At the DD-PBE0 on HSE06 geometries level, the tin–tin complex (SnHf–SnHf) in baddeleyite-type HfO2 (charge +1, spin 1/2, about C1 symmetry) shows a spin population summed over all Hf atoms of -0.03 electrons, a spin population summed over all O atoms of 1.04 electrons and a spin population summed over all Sn atoms of -0.01 electrons.